Task: estimate the r²SCAN+rVV10 with HSE06 band edges result for As vacancy in Sr3Al2As4 (space group C2/c) (site 8f at 0.16 0.08 0.57) (remark: further charges may be stable).
Answer: ZPL position for hole capture by a center of charge 0 1.08 eV, Franck–Condon shift for hole capture at charge 0 0.34 eV, mean phonon energy ħω for hole capture at q = 0 25 meV, lower limit on the Huang–Rhys factor for hole capture by a center of charge 0 14.0, classical activation energy for non-radiative capture of a hole by the defect with charge 0 0.39 eV and PL peak position for radiative hole capture by the 0 charge state 0.73 eV

Task: estimate the r²SCAN with HSE06 band edges result for Cl at the O position in monoclinic TaVO₅ (space group No. 14) (site 4e at 0.42 0.24 0.55) (remark: further charges may be stable).
Answer: ZPL position for hole capture by a center of charge 0 2.85 eV, Franck–Condon shift for hole capture at charge 0 1.06 eV, mean phonon energy ħω for hole capture at q = 0 84 meV, lower limit on the Huang–Rhys factor for hole capture by a center of charge 0 12.6, classical activation energy for non-radiative capture of a hole by the defect with charge 0 0.76 eV and PL peak position for radiative hole capture by the 0 charge state 1.79 eV